{"compound": "AuGa", "space_group": "P63/mmc", "method": "r2SCAN", "magnetic moment [Bohr magnetons per atom]": 0.00}
{"compound": "Bi2O2Se", "space_group": "I4/mmm", "method": "vdW-DF-cx", "magnetic moment [Bohr magnetons per atom]": 0.00}
{"compound": "B2BeC2", "space_group": "Pnma", "method": "r2SCAN", "magnetic moment [Bohr magnetons per atom]": 0.00}
{"compound": "BiBrLa4O4", "space_group": "Cmmm", "method": "r2SCAN", "magnetic moment [Bohr magnetons per atom]": 0.00}